HSE12s run on La3FeC3 (Cmcm), (001) surface, 5.4 Å film finished: calculated electronic band gap = 0.00 eV
MGGAC run on Ni2CuAl (No. 119) finished: calculated electronic band gap = 0.00 eV
rMS-RPBEl run on Ti12AlCd3P2 (No. 174) finished: calculated electronic band gap = 0.00 eV
HSE run on IrCo2AgAl4 (No. 166), (11-20) face, 6.3 Å thick layer finished: calculated electronic band gap = 0.00 eV